DFT results

crystal & space group & theory & computed smallest direct gap [eV] \\
\hline
Cs4TeSeS4 & Cm & DD-RSH-CAM & 3.090 \\